Calculated properties

Within MACE-MPA-0 (machine-learned potential), AuCu (Pmma) is found to have an energy relative to the I41/amd phase of -14.39 meV/atom. Within DFT-LDA, YVO4 (Cmcm) is found to have an energy relative to the I41/amd phase of 115.1 meV/atom. Within DFT-LDA, LuVO4 (Cmcm) is found to have an energy relative to the I41/amd phase of 100.2 meV/atom.